Relaxed structures from a DFT study of CH2OH adsorbed on Rh(211) precovered with 9.4 CO per nm²

They can include metastable forms and reference structures, such as a clean host or a free molecule. Learned potentials proposed many of the starting structures, and made any amorphous part.

A slab (C11H3O11Rh72), relaxed in rev-vdW-DF2 with the first 36 atoms held:
97
Lattice="10.4379 0 0 -2.0876 10.227 0 0 0 25" pbc="T T F"
Rh 9.394 0.852 6
Rh 7.307 2.557 6
Rh 5.219 4.261 6
Rh 3.131 5.966 6
Rh 1.044 7.67 6
Rh -1.044 9.375 6
Rh 3.479 0 6.778
Rh 1.392 1.704 6.778
Rh -0.696 3.409 6.778
Rh 7.654 5.114 6.778
Rh 5.567 6.818 6.778
Rh 3.479 8.523 6.778
Rh 5.915 0.852 7.556
Rh 3.827 2.557 7.556
Rh 1.74 4.261 7.556
Rh -0.348 5.966 7.556
Rh 8.002 7.67 7.556
Rh 5.915 9.375 7.556
Rh 0 0 8.334
Rh 8.35 1.704 8.334
Rh 6.263 3.409 8.334
Rh 4.175 5.114 8.334
Rh 2.088 6.818 8.334
Rh 0 8.523 8.334
Rh 2.436 0.852 9.112
Rh 0.348 2.557 9.112
Rh 8.698 4.261 9.112
Rh 6.611 5.966 9.112
Rh 4.523 7.67 9.112
Rh 2.436 9.375 9.112
Rh 6.959 0 9.89
Rh 4.871 1.704 9.89
Rh 2.783 3.409 9.89
Rh 0.696 5.114 9.89
Rh -1.392 6.818 9.89
Rh 6.959 8.523 9.89
Rh 7.305 2.563 10.638
Rh 5.224 4.261 10.634
Rh 3.129 5.969 10.644
Rh 1.04 7.668 10.634
Rh 9.386 0.853 10.652
Rh -1.052 9.37 10.657
Rh 1.387 1.692 11.42
Rh 9.724 3.402 11.432
Rh 5.57 6.804 11.444
Rh 3.47 8.514 11.45
Rh 1.377 10.213 11.417
Rh 7.64 5.107 11.461
Rh 5.911 0.853 12.183
Rh 3.824 2.572 12.191
Rh 1.727 4.255 12.203
Rh -0.358 5.96 12.198
Rh 7.99 7.658 12.219
Rh 5.917 9.368 12.208
Rh 8.314 1.703 12.96
Rh 6.24 3.408 12.968
Rh 4.165 5.096 12.954
Rh 2.079 6.819 12.968
Rh 0.002 8.504 12.982
Rh 8.33 10.197 13.09
Rh 2.438 0.849 13.732
Rh 4.508 7.638 13.719
Rh 0.31 2.541 13.814
Rh 2.395 9.342 13.836
Rh 8.658 4.222 13.918
Rh 6.466 5.889 14.063
Rh 6.984 0.065 14.54
Rh 4.913 1.742 14.522
Rh 2.817 3.458 14.572
Rh 0.782 5.215 14.573
Rh -1.345 6.892 14.573
Rh 6.939 8.523 14.58
C 0.733 0.734 14.869
C 9.603 3.07 15.352
C 7.583 4.886 15.461
H 3.344 6.244 15.486
O 4.122 6.823 15.688
C 2.157 9.241 15.673
C 5.282 6.008 15.848
C 6.401 1.488 15.874
C 0.142 6.577 15.923
O 0.655 0.448 16.017
C 3.693 2.342 16.017
C 1.964 4.479 16.07
H 4.997 4.978 16.096
C 8.16 7.888 16.077
C 5.822 9.37 16.064
O 9.496 2.824 16.488
O 7.524 4.732 16.624
H 5.894 6.478 16.622
O 2.064 9.219 16.819
O 6.717 1.909 16.914
O 0.447 6.962 16.98
O 3.544 2.074 17.144
O 2.043 4.59 17.232
O 8.217 7.938 17.239
O 5.677 9.263 17.217

A slab (C11H3O11Rh72), relaxed in rev-vdW-DF2 with the first 36 atoms held:
97
Lattice="10.4379 0 0 -2.0876 10.227 0 0 0 25" pbc="T T F"
Rh 9.394 0.852 6
Rh 7.307 2.557 6
Rh 5.219 4.261 6
Rh 3.131 5.966 6
Rh 1.044 7.67 6
Rh -1.044 9.375 6
Rh 3.479 0 6.778
Rh 1.392 1.704 6.778
Rh -0.696 3.409 6.778
Rh 7.654 5.114 6.778
Rh 5.567 6.818 6.778
Rh 3.479 8.523 6.778
Rh 5.915 0.852 7.556
Rh 3.827 2.557 7.556
Rh 1.74 4.261 7.556
Rh -0.348 5.966 7.556
Rh 8.002 7.67 7.556
Rh 5.915 9.375 7.556
Rh 0 0 8.334
Rh 8.35 1.704 8.334
Rh 6.263 3.409 8.334
Rh 4.175 5.114 8.334
Rh 2.088 6.818 8.334
Rh 0 8.523 8.334
Rh 2.436 0.852 9.112
Rh 0.348 2.557 9.112
Rh 8.698 4.261 9.112
Rh 6.611 5.966 9.112
Rh 4.523 7.67 9.112
Rh 2.436 9.375 9.112
Rh 6.959 0 9.89
Rh 4.871 1.704 9.89
Rh 2.783 3.409 9.89
Rh 0.696 5.114 9.89
Rh -1.392 6.818 9.89
Rh 6.959 8.523 9.89
Rh 9.386 0.848 10.64
Rh 7.302 2.555 10.647
Rh 5.214 4.262 10.635
Rh -1.044 9.371 10.64
Rh 3.122 5.955 10.653
Rh 1.042 7.661 10.651
Rh 1.375 1.691 11.421
Rh 9.732 3.401 11.424
Rh 7.649 5.104 11.41
Rh 5.556 6.799 11.415
Rh 1.388 10.216 11.417
Rh 3.474 8.483 11.466
Rh 5.916 0.871 12.193
Rh 3.817 2.549 12.195
Rh 1.73 4.248 12.212
Rh -0.333 5.974 12.204
Rh 8.001 7.663 12.194
Rh 5.916 9.379 12.195
Rh 8.329 10.197 12.939
Rh 6.231 3.435 12.973
Rh 4.177 5.108 12.987
Rh 8.307 1.698 13.062
Rh -0.007 8.511 13.064
Rh 2.124 6.823 13.157
Rh 8.643 4.272 13.743
Rh 2.377 0.84 13.843
Rh 6.566 5.942 13.797
Rh 4.575 7.658 13.767
Rh 2.446 9.396 13.753
Rh 0.293 2.488 13.855
Rh 4.896 1.753 14.546
Rh 8.993 6.813 14.543
Rh 4.874 10.197 14.549
Rh 2.829 3.429 14.578
Rh 0.667 5.08 14.615
Rh 7.041 8.619 14.561
C 8.867 2.551 14.865
C 0.707 9.334 14.882
C 1.957 6.55 15.098
C 1.012 1.26 15.285
C 5.865 5.877 15.747
H 5.349 4.931 15.916
O 4.964 6.984 15.868
C 5.626 0.508 15.976
O 8.558 2.412 16.002
C 4.171 2.898 16.021
C -0.83 5.526 15.968
C 8.313 8.006 16.03
O 0.603 9.038 16.024
C 1.624 4.022 16.096
C 6.133 9.688 16.052
H 4.079 6.734 16.235
O 2.363 6.907 16.153
O 0.771 0.96 16.389
H 6.707 6.016 16.436
O 9.286 5.205 17.044
O 5.358 0.203 17.071
O 4.387 3.14 17.145
O 1.507 3.865 17.244
O 8.499 8.162 17.169
O 6.237 9.864 17.196

A slab (C11H3O11Rh72), relaxed in rev-vdW-DF2 with the first 36 atoms held:
97
Lattice="10.4379 0 0 -2.0876 10.227 0 0 0 25" pbc="T T F"
Rh 9.394 0.852 6
Rh 7.307 2.557 6
Rh 5.219 4.261 6
Rh 3.131 5.966 6
Rh 1.044 7.67 6
Rh -1.044 9.375 6
Rh 3.479 0 6.778
Rh 1.392 1.704 6.778
Rh -0.696 3.409 6.778
Rh 7.654 5.114 6.778
Rh 5.567 6.818 6.778
Rh 3.479 8.523 6.778
Rh 5.915 0.852 7.556
Rh 3.827 2.557 7.556
Rh 1.74 4.261 7.556
Rh -0.348 5.966 7.556
Rh 8.002 7.67 7.556
Rh 5.915 9.375 7.556
Rh 0 0 8.334
Rh 8.35 1.704 8.334
Rh 6.263 3.409 8.334
Rh 4.175 5.114 8.334
Rh 2.088 6.818 8.334
Rh 0 8.523 8.334
Rh 2.436 0.852 9.112
Rh 0.348 2.557 9.112
Rh 8.698 4.261 9.112
Rh 6.611 5.966 9.112
Rh 4.523 7.67 9.112
Rh 2.436 9.375 9.112
Rh 6.959 0 9.89
Rh 4.871 1.704 9.89
Rh 2.783 3.409 9.89
Rh 0.696 5.114 9.89
Rh -1.392 6.818 9.89
Rh 6.959 8.523 9.89
Rh 9.393 0.853 10.642
Rh 7.306 2.548 10.648
Rh 5.214 4.257 10.643
Rh 1.05 7.67 10.647
Rh -1.044 9.374 10.639
Rh 3.132 5.968 10.65
Rh 1.378 1.699 11.431
Rh 9.73 3.396 11.44
Rh 7.653 5.098 11.429
Rh 5.558 6.806 11.423
Rh 1.402 10.206 11.442
Rh 3.477 8.505 11.471
Rh 5.909 0.836 12.205
Rh 3.822 2.562 12.188
Rh 1.728 4.261 12.206
Rh -0.344 5.959 12.199
Rh 7.999 7.669 12.183
Rh 5.914 9.369 12.197
Rh 8.327 1.673 12.987
Rh 6.246 3.386 12.968
Rh 4.177 5.106 12.981
Rh 2.075 6.83 12.993
Rh -0.003 8.531 12.976
Rh 8.342 10.207 12.972
Rh 2.403 0.855 13.753
Rh 6.616 5.92 13.753
Rh 4.504 7.612 13.827
Rh 0.305 2.508 13.898
Rh 8.649 4.197 13.894
Rh 2.368 9.348 13.88
Rh 4.897 1.743 14.542
Rh -1.355 6.882 14.533
Rh 6.97 0.005 14.571
Rh 2.86 3.499 14.574
Rh 0.758 5.191 14.572
Rh 7.017 8.598 14.56
C 1.345 1.515 15.337
C 9.278 2.83 15.252
C 7.324 4.882 15.307
C 4.683 6.936 15.555
H 0.845 8.201 15.611
C 8.568 8.338 15.838
C 4.309 3.103 15.936
C 1.61 8.933 15.882
C 5.884 0.846 16.034
C 2.096 4.763 16.005
C 6.172 9.685 16.043
C -0.34 5.995 16.062
H 1.209 9.889 16.244
O 8.997 2.49 16.336
O 7.107 4.729 16.446
O 1.31 1.304 16.492
O 4.788 6.574 16.643
O 2.529 8.357 16.702
O -1.454 8.777 16.837
O 4.639 3.438 17.001
O 2.313 5.034 17.117
O 5.748 0.726 17.198
O -0.466 5.918 17.219
H 2.985 9.044 17.233
O 6.309 9.837 17.191

A slab (C11H3O11Rh72), relaxed in rev-vdW-DF2 with the first 36 atoms held:
97
Lattice="10.4379 0 0 -2.0876 10.227 0 0 0 25" pbc="T T F"
Rh 9.394 0.852 6
Rh 7.307 2.557 6
Rh 5.219 4.261 6
Rh 3.131 5.966 6
Rh 1.044 7.67 6
Rh -1.044 9.375 6
Rh 3.479 0 6.778
Rh 1.392 1.704 6.778
Rh -0.696 3.409 6.778
Rh 7.654 5.114 6.778
Rh 5.567 6.818 6.778
Rh 3.479 8.523 6.778
Rh 5.915 0.852 7.556
Rh 3.827 2.557 7.556
Rh 1.74 4.261 7.556
Rh -0.348 5.966 7.556
Rh 8.002 7.67 7.556
Rh 5.915 9.375 7.556
Rh 0 0 8.334
Rh 8.35 1.704 8.334
Rh 6.263 3.409 8.334
Rh 4.175 5.114 8.334
Rh 2.088 6.818 8.334
Rh 0 8.523 8.334
Rh 2.436 0.852 9.112
Rh 0.348 2.557 9.112
Rh 8.698 4.261 9.112
Rh 6.611 5.966 9.112
Rh 4.523 7.67 9.112
Rh 2.436 9.375 9.112
Rh 6.959 0 9.89
Rh 4.871 1.704 9.89
Rh 2.783 3.409 9.89
Rh 0.696 5.114 9.89
Rh -1.392 6.818 9.89
Rh 6.959 8.523 9.89
Rh 9.39 0.846 10.645
Rh 3.119 5.955 10.649
Rh 1.037 7.665 10.637
Rh -1.044 9.372 10.626
Rh 7.299 2.546 10.653
Rh 5.215 4.257 10.652
Rh 1.387 1.687 11.413
Rh 9.734 3.397 11.414
Rh 7.647 5.102 11.419
Rh 5.555 6.799 11.411
Rh 3.458 8.505 11.408
Rh 1.383 10.223 11.42
Rh 5.924 0.863 12.2
Rh 3.817 2.567 12.202
Rh 1.741 4.269 12.209
Rh -0.354 5.965 12.197
Rh 7.991 7.666 12.196
Rh 5.925 9.376 12.192
Rh 6.237 3.379 13.049
Rh -0.008 8.538 12.968
Rh -2.07 10.192 12.963
Rh 8.349 1.656 13.066
Rh 4.135 5.104 13.081
Rh 2.067 6.86 13.099
Rh 0.375 2.507 13.73
Rh 4.516 7.694 13.729
Rh 2.414 9.388 13.709
Rh 2.371 0.791 13.848
Rh 8.692 4.214 13.825
Rh 6.579 5.95 13.825
Rh 4.813 1.685 14.533
Rh 9.029 6.85 14.533
Rh 2.772 3.353 14.601
Rh 0.696 5.107 14.611
Rh 6.99 8.578 14.585
Rh 4.836 10.172 14.569
C 9.125 2.341 14.851
C 6.922 4.194 14.889
C 4.755 6.026 14.873
C 1.656 6.851 15.048
H 0.724 0.27 15.794
H 0.062 9.317 15.804
C 1.811 0.135 15.856
C 5.423 0.292 15.862
C -0.838 5.488 15.934
O 9.016 2.068 16
O 6.729 3.92 16.022
O 4.489 5.865 16.018
O 1.839 7.485 16.023
C 8.239 7.916 16.049
C 4.101 2.813 16.058
C 1.648 4.09 16.119
C 5.936 9.446 16.102
O 2.305 0.838 16.899
O 2.953 10.152 16.919
O 9.29 5.169 17.012
H 3.183 0.483 17.169
O 4.308 2.996 17.187
O 8.423 8.055 17.194
O 1.554 3.995 17.274
O 5.923 9.476 17.266

A slab (C10O10Rh72), relaxed in rev-vdW-DF2 with the first 36 atoms held:
92
Lattice="10.4379 0 0 -2.0876 10.227 0 0 0 25" pbc="T T F"
Rh 9.394 0.852 6
Rh 7.307 2.557 6
Rh 5.219 4.261 6
Rh 3.131 5.966 6
Rh 1.044 7.67 6
Rh -1.044 9.375 6
Rh 3.479 0 6.778
Rh 1.392 1.704 6.778
Rh -0.696 3.409 6.778
Rh 7.654 5.114 6.778
Rh 5.567 6.818 6.778
Rh 3.479 8.523 6.778
Rh 5.915 0.852 7.556
Rh 3.827 2.557 7.556
Rh 1.74 4.261 7.556
Rh -0.348 5.966 7.556
Rh 8.002 7.67 7.556
Rh 5.915 9.375 7.556
Rh 0 0 8.334
Rh 8.35 1.704 8.334
Rh 6.263 3.409 8.334
Rh 4.175 5.114 8.334
Rh 2.088 6.818 8.334
Rh 0 8.523 8.334
Rh 2.436 0.852 9.112
Rh 0.348 2.557 9.112
Rh 8.698 4.261 9.112
Rh 6.611 5.966 9.112
Rh 4.523 7.67 9.112
Rh 2.436 9.375 9.112
Rh 6.959 0 9.89
Rh 4.871 1.704 9.89
Rh 2.783 3.409 9.89
Rh 0.696 5.114 9.89
Rh -1.392 6.818 9.89
Rh 6.959 8.523 9.89
Rh 7.305 2.555 10.642
Rh 5.22 4.255 10.638
Rh 3.129 5.966 10.635
Rh 1.04 7.666 10.641
Rh 9.384 0.845 10.654
Rh -1.052 9.37 10.66
Rh 1.386 1.692 11.429
Rh 9.726 3.4 11.435
Rh 7.651 5.094 11.431
Rh 5.558 6.815 11.408
Rh 3.465 8.517 11.434
Rh 1.374 10.21 11.421
Rh 5.904 0.845 12.193
Rh 3.828 2.563 12.2
Rh 1.735 4.255 12.185
Rh -0.356 5.96 12.207
Rh 8.011 7.669 12.207
Rh 5.928 9.376 12.204
Rh 8.318 1.688 12.967
Rh 6.238 3.383 12.989
Rh 4.182 5.119 12.972
Rh 2.098 6.813 12.98
Rh -0.001 8.499 12.988
Rh 8.328 10.212 13.096
Rh 2.436 0.845 13.748
Rh 4.515 7.619 13.696
Rh 0.313 2.563 13.848
Rh 6.587 5.921 13.752
Rh 8.643 4.205 13.931
Rh 2.382 9.32 13.853
Rh 6.944 0 14.524
Rh 2.851 3.486 14.538
Rh 4.906 1.717 14.568
Rh 0.788 5.201 14.55
Rh -1.343 6.883 14.6
Rh 6.923 8.454 14.57
C 0.717 0.772 14.886
C 7.183 4.729 15.251
C 9.577 3.161 15.395
C 1.952 9.011 15.629
C 2.501 5.117 15.672
C 5.502 8.919 15.938
O 0.627 0.472 16.03
C 6.361 1.302 15.953
C 3.812 2.562 16.059
C -0.101 6.231 16.064
C 8.131 7.885 16.096
O 6.843 4.541 16.356
O 9.462 2.942 16.537
O 3.019 5.734 16.517
O 1.704 8.854 16.74
O 6.677 1.625 17.026
O 5.163 8.586 17.006
O 3.709 2.487 17.218
O 0.033 6.273 17.22
O 8.188 8.018 17.25
